{"formula": "SiC2N4", "sg": "Pn-3m", "xc": "SCAN+rVV10", "E_onset (α = 10 μm⁻¹) [eV]": 5.007, "power reflection coefficient at 589 nm [%]": 6.541, "real refractive index (589 nm)": 1.687, "optical extinction coefficient at a wavelength of 589 nm": 0.000, "real refractive index (193 nm)": 1.609, "optical extinction coefficient at a wavelength of 193 nm": 1.169}
{"formula": "NaCuTiF₆", "sg": "P312, No. 149", "xc": "PBEsol", "E_onset (α = 10 μm⁻¹) [eV]": 0.929, "power reflection coefficient at 589 nm [%]": 1.247, "real refractive index (589 nm)": 1.251, "optical extinction coefficient at a wavelength of 589 nm": 0.000, "real refractive index (193 nm)": 1.317}
{"formula": "Na₄La₂TcReN₈", "sg": "C2, No. 5", "xc": "r2SCAN0", "E_onset (α = 10 μm⁻¹) [eV]": 3.708, "power reflection coefficient at 589 nm [%]": 17.51, "real refractive index (589 nm)": 2.439, "optical extinction coefficient at a wavelength of 589 nm": 0.000, "real refractive index (193 nm)": 2.090, "optical extinction coefficient at a wavelength of 193 nm": 1.225}
{"formula": "KAu₂PSe₄", "sg": "I222, No. 23", "xc": "r2SCAN", "E_onset (α = 10 μm⁻¹) [eV]": 2.547, "power reflection coefficient at 589 nm [%]": 24.92, "real refractive index (589 nm)": 2.984, "optical extinction coefficient at a wavelength of 589 nm": 0.159, "real refractive index (193 nm)": 2.059, "optical extinction coefficient at a wavelength of 193 nm": 1.327}